Calculated properties

crystal; system; method; remark; initial-state Ga 1s binding energy relative to the average for gallium in the defect-free film [eV]; defect-induced initial-state shift in the Ga 1s binding energy of the same atom [eV]
a-Ga2O3; "Ga atom (bonded to 6 O; to 5 O without the defect; 3.22 Å from the defect) at interstitial H (charge -1; as H on metal; nearest metals Ga at 1.5 Å, Ga at 2.5 Å, Ga at 2.8 Å, Ga at 3.2 Å and Ga at 3.4 Å)"; r2SCAN meta-GGA; "not checked against measurements; a learned potential made the glass; usually not the lowest form at this charge; without the cell's charged background, about 0.2 eV higher per unit of positive charge; with the core hole its sign may differ"; -0.64; -0.49
amorphous In-Ga oxide (In:Ga = 1:5); "Ga atom (bonded to 4 O; 3.49 Å from the defect) at interstitial H (charge -1; as a hydroxyl; nearest metals Ga at 2.4 Å, In at 2.6 Å, Ga at 2.6 Å, Ga at 2.9 Å and In at 3.2 Å)"; r2SCAN meta-GGA; "not checked against measurements; a learned potential made the glass; metals trap two of the electrons, and in HSE06 such forms are almost never as stable as charge +1; includes a lasting rearrangement of the glass; without the cell's charged background, about 0.2 eV higher per unit of positive charge; with the core hole its sign may differ"; 0.13; -0.02
amorphous In-Ga-Zn oxide (In:Ga:Zn = 3:2:1); "Ga atom (bonded to 4 O; 3.22 Å from the defect) at an O vacancy (charge 0; the missing O was bonded to 1 In, 2 Ga and 1 Zn; nearest metals In at 1.6 Å, Ga at 1.6 Å, Ga at 2.7 Å, Zn at 3.1 Å and Ga at 3.2 Å)"; r2SCAN meta-GGA; "not checked against measurements; a learned potential made the glass; the structure isn't a minimum in HSE06; with the core hole its sign may differ"; -0.31; -0.10
amorphous oxide of Ga and Zn in the atomic ratio 1:2; "Ga atom (bonded to 4 O; 3.25 Å from the defect) at an O vacancy holding one H (charge +1; as H on metal; the missing O was bonded to 2 Ga and 1 Zn; nearest metals Zn at 1.9 Å, Ga at 2.0 Å, Ga at 2.4 Å, Zn at 3.2 Å and Ga at 3.3 Å)"; r2SCAN meta-GGA; "not checked against measurements; a learned potential made the glass; without the cell's charged background, about 0.2 eV higher per unit of positive charge; with the core hole its sign may differ"; 0.50; 0.15